Computed values

DFT (LDA) gives intermetallic MgCd₅Ga₂ (space group No. 38) (remark: doubtful: it includes the strain energy of another functional's geometry) a ΔE_mix vs. Cmcm Mg₃Ga and Cmcm Cd₃Ga of -28.36 meV per atom.

DFT-r2SCAN gives a neutral Ga vacancy (site 1 of 6) in InGa6Sb7 (space group P1) (28-atom cell, from the pure elements) an E_f of 2.38 eV.

HISS predicts that Hf5Ti3Mo6 (space group Pm) has a mean density of states in a window of roughly ±0.4 eV centred on EF of 0.774 states/eV per atom.

BEEF-vdW predicts that Cd₂GeSiP₄ (space group No. 82) has a mh* (harmonic average over directions) of 0.233 m_0.